[DFT-PBEsol] Cd2LaCa in Fm-3m, neutral calcium antisite on the lanthanum site, periodic cell with 32 atoms: electronic density of states near the Fermi level (within about 0.4 eV) = 0.703 states/eV per atom
[DFT-PBEsol] ZrTiN in Cmmm, neutral Zr vacancy, 24-atom cell: electronic density of states near the Fermi level (within about 0.4 eV) = 0.639 states/eV per atom